Calculated properties

rutile TiO2 with 1 P for Ti and 1 N for O in 16 formula units, lowest arrangement found, stress-free, space group Cm, the ideal rutile cell's axes a ≤ b, single domain at 0 K and fixed strain by PBEsol (remark: the same calculation in r2SCAN+rVV10 missed its lab check; the rutile cell is partly reconstructed; the rutile cell can't hold a distortion that may lower it; the cell is polar, so this may be a frozen ferroelectric's response; undoped rutile TiO2 comes out much too soft) -> minimum principal static relative permittivity 62.6, median eigenvalue of the static permittivity tensor εs 91.1, largest principal static dielectric constant 199